With ωB97M-V//ωB97X-D3(BJ), we obtain for gas-phase SiH3⁺ formation via e⁻ + Co(SiH3)(CO) → Co(CO) + SiH3⁺ + 2e⁻ (remark: not checked against measurements; spin-contaminated) a thermochemical reaction threshold ΔE(0 K) of 10.78 eV.
With r2SCAN-D4//ωB97X-D3(BJ), we obtain for H⁺ fragment ion production via e⁻ + ZrH4 → ZrH3 + H⁺ + 2e⁻ in the gas phase (remark: not checked against measurements) a thermochemical reaction threshold ΔE(0 K) of 16.59 eV.
With CCSD(T)//ωB97X-D3(BJ), we obtain for the gas-phase dissociative electron attachment e⁻ + WHCl → WH⁻ + Cl (remark: not checked against measurements) a thermochemical reaction threshold ΔE(0 K) of 3.28 eV.
Calculations on e + In(CF3) → In+ + CF3- + e (ion-pair production, gas phase) with PBE0-D3(BJ)//ωB97X-D3(BJ) (remark: not checked against measurements) yield a thermochemical reaction threshold ΔE(0 K) of 6.62 eV.
With PBE0-D3(BJ)//ωB97X-D3(BJ), we obtain for the electron-induced fragmentation of a free ZnCl(OCH2CF3) molecule into ZnCl + OCH2CF3⁺ + 2e⁻ with the ion in a rearranged structure (remark: not checked against measurements) a thermochemical reaction threshold ΔE(0 K) of 11.46 eV.
Calculations on the gas-phase dissociative ionization e⁻ + MoCp(NH2)2 → Mo(NH2)2 + Cp⁺ + 2 e⁻ with r2SCAN-D4//ωB97X-D3(BJ) (remark: not checked against measurements; a ground state's spin is unsure) yield a thermochemical reaction threshold ΔE(0 K) of 11.44 eV.
Calculations on the gas-phase dissociative electron attachment e⁻ + SiMe(OMe) → SiMe + OCH3⁻ with B2GP-PLYP-D3(BJ)//ωB97X-D3(BJ) (remark: not checked against measurements) yield a thermochemical reaction threshold ΔE(0 K) of 3.22 eV.
With ωB97M-V//ωB97X-D3(BJ), we obtain for the gas-phase dissociative ionization e⁻ + Ta(NMe2)3 → Ta(NMe2)2 + NMe2⁺ + 2 e⁻ (remark: not checked against measurements; a ground state's spin is unsure; the ion is taken intact, though it has a lower isomer) a thermochemical reaction threshold ΔE(0 K) of 12.49 eV.